DFT results

An O atom (bonded to 1 In and 2 Ga; 3.14 Å from the defect) at interstitial H (charge +1; as a hydroxyl; nearest metals In at 2.6 Å, In at 2.7 Å, Ga at 3.0 Å, Ga at 3.1 Å and Zn at 3.1 Å) in amorphous InGaZnO4 of low density (5.24 g/cm³) was studied in r2SCAN (remark: not checked against measurements; a learned potential made the glass; without the cell's charged background, about 0.2 eV higher per unit of positive charge; with the core hole its sign may differ), where its initial-state O 1s binding-energy shift (relative to its element's mean in the defect-free film) equals -0.12 eV and its initial-state O 1s binding-energy shift (relative to the same atom without the defect) equals -0.13 eV.